DFT results

formula	space group	system	theory	remark	vacuum work function [eV]
praseodymium oxytelluride	I4/mmm	(1 0 0) surface, 5.9 Å thick film	PBEsol+SOC	-	3.16
HfZr2	P6/mmm	(10-10) surface, 17.1 Å film	PBEsol	-	3.38
Sb2SrZn	Pnma	(0 1 0) surface, 10.9 Å thick film	PBEsol	-	3.99
Ti4CoZn3	P4/mmm	(110) surface, 10.7 Å film	r2SCAN	doubtful	4.21
CuIrS2	-	(11-20) film, around 14 Å in thickness, indices relative to the ordered structure's axes, outermost Ir exchanged for Ru	PBEsol	-	4.77
CoH3Lu	Cmcm	(1 0 0) surface, 5.3 Å thick film	r2SCAN	-	2.98
GeNiRh2	Fm-3m	(1 1 0) surface, 4.2 Å thick film	vdW-DF-C09	-	4.84
PSe2Y3	P-3m1	(11-20) surface, 8.0 Å thick film	HSE06	-	2.91